Calculated properties

## bare GaAs(110), surface As atom (bonded to 3 Ga, and to Mo of the adsorbate; 0.3 Å below the adsorbate-free surface's top heavy atom) beside the adsorbed product of the step MoO2Cl2 → MoO2Cl* + Cl*, coverage 0.74 per nm²
PBEsol ΔSCF on r2SCAN+rVV10 geometries results
remark: its lab check passed, but had no case like this; its calibration, in a metal, may not carry over; the product may have lower forms
As 3d5/2 XPS peak position on a binding-energy scale zeroed at the adsorbate-free surface's vacuum level and calibrated with one measured line: 46.21 eV

## CoSi2(111) without adsorbates, its outer trilayer consisting of one Co plane between two Si planes, As atom (bonded to 3 H, and to Co of the surface) of intact adsorbed AsH3, surface concentration Γ = 0.91 nm⁻²
RPBE ΔSCF on r2SCAN+rVV10 geometries results
remark: its lab check passed, but had no case like this; its calibration, in a metal, may not carry over
As 3d5/2 XPS peak position on a Fermi-referenced binding-energy scale calibrated with one measured line: 42.54 eV